Calculated properties

The 18 O atoms (those within 4 Å of the defect) at an O vacancy holding two H (charge 0; as two H on metals; the missing O was bonded to 3 Ga; nearest metals Ga at 1.6 Å, Ga at 2.2 Å, Ga at 3.1 Å, Zn at 3.2 Å and Ga at 3.3 Å) in non-crystalline Ga-Zn oxide of metal composition Ga:Zn = 2:1 was studied in r2SCAN meta-GGA (remark: not checked against measurements; a learned potential made the glass), where its mean initial-state O 1s binding-energy shift (relative to the same atoms without the defect) equals 0.10 eV. The 96 O atoms in amorphous InGaZnO4 with a low mass density of 5.24 g cm⁻³ (defect-free quenched configuration #2) was studied in r2SCAN meta-GGA (remark: not checked against measurements; a learned potential made the glass), where its mean initial-state O 1s binding-energy shift (of the 3 bonded to 3 In and 1 Zn, relative to the mean of all) equals -0.24 eV, its mean initial-state O 1s binding-energy shift (of the 4 bonded to 4 In, relative to the mean of all) equals -0.13 eV, its mean initial-state O 1s binding-energy shift (of the 5 bonded to 1 In and 2 Ga, relative to the mean of all) equals 0.01 eV, its mean initial-state O 1s binding-energy shift (of the 4 bonded to 1 In, 2 Ga and 1 Zn, relative to the mean of all) equals 0.32 eV, its mean initial-state O 1s binding-energy shift (of the 11 bonded to 1 In, 1 Ga and 1 Zn, relative to the mean of all) equals -0.24 eV and its mean initial-state O 1s binding-energy shift (of the 8 bonded to 1 In, 1 Ga and 2 Zn, relative to the mean of all) equals 0.14 eV. Within r2SCAN meta-GGA, the 96 O atoms in amorphous In-Ga-Zn oxide (In:Ga:Zn = 4:2:3) (defect-free, quenched sample 6) (remark: not checked against measurements; a learned potential made the glass) is found to have a mean initial-state O 1s binding-energy shift (of the 3 bonded to 4 In, relative to the mean of all) of -0.23 eV, a mean initial-state O 1s binding-energy shift (of the 4 bonded to 1 In and 2 Ga, relative to the mean of all) of 0.03 eV, a mean initial-state O 1s binding-energy shift (of the 14 bonded to 1 In, 1 Ga and 1 Zn, relative to the mean of all) of -0.03 eV, a mean initial-state O 1s binding-energy shift (of the 5 bonded to 1 In, 1 Ga and 2 Zn, relative to the mean of all) of 0.02 eV and a mean initial-state O 1s binding-energy shift (of the 7 bonded to 1 In and 3 Zn, relative to the mean of all) of -0.06 eV. Within r2SCAN meta-GGA, the 13 O atoms (those within 4 Å of the defect) at an O vacancy (charge 0; the missing O was bonded to 3 In; nearest metals In at 1.9 Å, In at 2.5 Å, In at 2.5 Å, In at 3.1 Å and In at 3.3 Å) in non-crystalline In-Zn oxide of metal composition In:Zn = 5:1 (remark: not checked against measurements; a learned potential made the glass; it may ionize in a larger cell) is found to have a mean initial-state O 1s binding-energy shift (relative to the same atoms without the defect) of 0.06 eV. The model's 17 O atoms bonded to two Al and one Si in the amorphous Al2O3 in a stack of Al2O3/SiO2 on Si(001) was studied in PBEsol on HSE06 geometries (remark: atoms' shifts narrowly missed their lab check; one small model of the interface; includes this model's interface dipole), where its mean initial-state O 1s binding-energy shift (relative to the mean line inside the amorphous SiO2 on the channel's upper face) equals 0.60 eV, its lowest initial-state O 1s binding-energy shift (relative to the mean line inside the amorphous SiO2 on the channel's upper face) equals -0.18 eV and its highest initial-state O 1s binding-energy shift (relative to the mean line inside the amorphous SiO2 on the channel's upper face) equals 1.41 eV. Within r2SCAN meta-GGA, the 12 O atoms (those within 4 Å of the defect) at an O vacancy (charge +2; the missing O was bonded to 1 In, 1 Ga and 2 Zn; nearest metals In at 2.4 Å, Zn at 2.5 Å, Zn at 2.8 Å, Ga at 3.0 Å and Ga at 3.3 Å) in amorphous phase of In-Ga-Zn-O with 1:3:2 cation stoichiometry (remark: not checked against measurements; a learned potential made the glass; without the cell's charged background, about 0.2 eV higher per unit of positive charge) is found to have a mean initial-state O 1s binding-energy shift (relative to the same atoms without the defect) of 0.17 eV. The 108 O atoms in amorphous In-Ga oxide (In:Ga = 3:1) (defect-free, quenched sample 1) was studied in r2SCAN meta-GGA (remark: not checked against measurements; a learned potential made the glass), where its mean initial-state O 1s binding-energy shift (of the 26 bonded to 2 In and 1 Ga, relative to the mean of all) equals -0.12 eV, its mean initial-state O 1s binding-energy shift (of the 7 bonded to 2 In and 2 Ga, relative to the mean of all) equals 0.43 eV, its mean initial-state O 1s binding-energy shift (of the 14 bonded to 3 In, relative to the mean of all) equals -0.28 eV, its mean initial-state O 1s binding-energy shift (of the 18 bonded to 3 In and 1 Ga, relative to the mean of all) equals 0.16 eV, its mean initial-state O 1s binding-energy shift (of the 33 bonded to 4 In, relative to the mean of all) equals 0.00 eV and its mean initial-state O 1s binding-energy shift (of the 7 bonded to 1 In and 2 Ga, relative to the mean of all) equals -0.08 eV. The model's 39 O atoms bonded to three Hf in the amorphous HfO2 in a stack of HfO2/GaN(0001) was studied in PBEsol on HSE06 geometries (remark: atoms' shifts narrowly missed their lab check; one small model of the interface), where its mean initial-state O 1s binding-energy shift (relative to the mean line inside the amorphous HfO2) equals -0.06 eV, its lowest initial-state O 1s binding-energy shift (relative to the mean line inside the amorphous HfO2) equals -0.63 eV and its highest initial-state O 1s binding-energy shift (relative to the mean line inside the amorphous HfO2) equals 0.48 eV. The 10 O atoms (those within 4 Å of the defect) at interstitial H (charge -1; as H on metal; nearest metals In at 1.7 Å, In at 3.1 Å, In at 3.3 Å, Ga at 3.6 Å and Zn at 3.7 Å) in amorphous phase of In-Ga-Zn-O with 3:1:2 cation stoichiometry was studied in r2SCAN meta-GGA (remark: not checked against measurements; a learned potential made the glass; usually not the lowest form at this charge; without the cell's charged background, about 0.2 eV higher per unit of positive charge), where its mean initial-state O 1s binding-energy shift (relative to the same atoms without the defect) equals -0.13 eV. The 12 non-hydroxyl O atoms (those within 4 Å of the defect) at interstitial H (charge +1; as a hydroxyl; nearest metals In at 2.7 Å, In at 2.7 Å, In at 2.8 Å, In at 3.1 Å and In at 3.3 Å) in amorphous In2O3 was studied in r2SCAN meta-GGA (remark: not checked against measurements; a learned potential made the glass; includes a lasting rearrangement of the glass; without the cell's charged background, about 0.2 eV higher per unit of positive charge), where its mean initial-state O 1s binding-energy shift (relative to the same atoms without the defect) equals -0.07 eV. Within r2SCAN meta-GGA, the 13 O atoms (those within 4 Å of the defect) at an O vacancy holding one H (charge +1; as H on metal; the missing O was bonded to 1 Ga and 3 Zn; nearest metals Zn at 1.7 Å, Zn at 1.9 Å, Zn at 2.2 Å, Ga at 2.9 Å and Zn at 2.9 Å) in amorphous phase of In-Ga-Zn-O with 1:3:6 cation stoichiometry (remark: not checked against measurements; a learned potential made the glass; without the cell's charged background, about 0.2 eV higher per unit of positive charge) is found to have a mean initial-state O 1s binding-energy shift (relative to the same atoms without the defect) of 0.13 eV. The 12 non-hydroxyl O atoms (those within 4 Å of the defect) at interstitial H (charge -1; as a hydroxyl; nearest metals Zn at 2.3 Å, Zn at 2.3 Å, Zn at 2.6 Å, Zn at 2.7 Å and Zn at 2.9 Å) in non-crystalline In-Zn oxide of metal composition In:Zn = 1:5 was studied in r2SCAN meta-GGA (remark: not checked against measurements; a learned potential made the glass; it may ionize in a larger cell; metals trap two of the electrons, and in HSE06 such forms are almost never as stable as charge +1; without the cell's charged background, about 0.2 eV higher per unit of positive charge), where its mean initial-state O 1s binding-energy shift (relative to the same atoms without the defect) equals -0.06 eV.